With rev-vdW-DF2, we obtain for Ba₂SOCl₂ (C2) (fixed Ca₂SOCl₂ cell) (remark: doubtful) a harmonic mean of the directional hole effective masses of 1.648 m_e.
With DFT (PBEsol), we obtain for CsTlSnF₆ (P312) (remark: doubtful) a harmonic mean of the directional hole effective masses of 5.009 m_e.